Computed values

Compound, Space group, Functional, Result
InZr2S4, P2/m, r²SCAN+rVV10, minimum zirconium–sulfur bond distance d_min 2.58 angstrom; minimum indium–sulfur bond distance d_min 3.07 angstrom
Ga2 Mg1 Ni2, P4/mbm, r²SCAN, average QTAIM atomic volume of Mg 6.0 Å^3; average QTAIM atomic volume of Ni 14.9 Å^3; average QTAIM atomic volume of Ga 15.8 Å^3